Simulation summary

DFT (PBEsol) predicts that the (110) facet of body-centered cubic Au (9.3 Å thick film) has a computed energy gap of 0.00 eV. In the lab, bulk Au (phase not stated) shows a band gap of 0 eV (a metal, no gap).

HSEsol gives the (010) facet of RbAgHfTe₃ (P2₁/m) (4.2 Å thick film) a computed energy gap of 2.22 eV.

DFT (PBEsol) gives a neutral F interstitial in alpha-LiAlO2 (R-3m) (under -0.75% of biaxial strain in the (0001) plane ({111} on the underlying cubic axes), 28-atom cell) a largest atomic shift in the host crystal of 0.446 Å.

DFT (PBEsol) gives the (110) facet of B2 FeAl (6.0 Å thick film) a vacuum work function of 4.84 eV.

DFT-LDA predicts that the neutral V_Nb defect (6-fold site) in TaNbN₂ (P31m) (36-atom host supercell) has a D(E) averaged from about 0.4 eV below to about 0.4 eV above EF of 0.214 states/eV per atom.

HSE06 hybrid DFT predicts that an atomically thin sheet of SbBr₃ (C2/m) (2-layer) has a computed direct gap Eg,dir of 3.104 eV.

PBE+D4 predicts that MgCd₂Zn₃O₆ (C2) has a computed energy gap of 0.52 eV.

r2SCAN meta-GGA gives a neutral Ge vacancy (next to 3 Ge and 1 Si) in Ge3Si11 (R3m) (42-atom cell, Ge-rich) (remark: doubtful: it includes the strain energy of another functional's geometry) a formation energy E_f of 2.73 eV.